Computed values

We ran r2SCAN meta-GGA on a (110)-oriented surface of FePtNi2 (space group Pmmm) (slab thickness = 4.2 Å) and found that its mean density of states in a window of roughly ±0.2 eV centred on E_F is 0.780 states/eV per atom, its spin polarisation in the vicinity of the Fermi level is -53.46 % and its maximum spin magnetic moment on a single atom is 3.297 μ_B. We ran LDA (VWN) on 1T-TiSe2 (space group P-3m1) and found that its mean density of states in a window of roughly ±0.2 eV centred on E_F is 0.345 states/eV per atom and its average v_F is 3.642 10⁵ m/s. We ran r2SCAN meta-GGA on a (010)-oriented surface of o-ZrRuP (slab thickness = 7.7 Å) and found that its mean density of states in a window of roughly ±0.2 eV centred on E_F is 0.641 states/eV per atom. We ran r2SCAN+D3(BJ) on a sheet of SnSTe (space group P3m1) (2 layers) and found that its mean density of states in a window of roughly ±0.2 eV centred on E_F is 0.250 states/eV per atom. When Si2CGe (space group R3m) is calculated with DFT (PBE), the mean density of states in a window of roughly ±0.2 eV centred on E_F is 0.099 states/eV per atom. We ran DFT-LDA on a slab model of the (110) surface of CoAl (~8 Å thick) and found that its mean density of states in a window of roughly ±0.2 eV centred on E_F is 0.735 states/eV per atom. When a (100)-oriented surface of Ni4As3Bi (space group Imm2) (slab thickness = 9.2 Å) is calculated with DFT (PBEsol), the mean density of states in a window of roughly ±0.2 eV centred on E_F is 0.461 states/eV per atom. We ran DFT (PBEsol) on a (110)-oriented surface of MnNiAl2 (space group P4/mmm) (slab thickness = 7.9 Å) and found that its mean density of states in a window of roughly ±0.2 eV centred on E_F is 0.543 states/eV per atom, its spin polarisation in the vicinity of the Fermi level is -28.09 % and its maximum spin magnetic moment on a single atom is 2.995 μ_B.